Simulation summary

| Crystal | Case | Theory | Remark | q_Si (IAO, ground state) [e] |
|---|---|---|---|---|
| SiO₂ on (001) silicon | Si atom (bonded to 1 H at 1.49 Å and 3 Si at 2.34 to 2.39 Å; 0.9 Å into the Si from the interface) in a stack | HSE | one small model of the interface | 0.00 |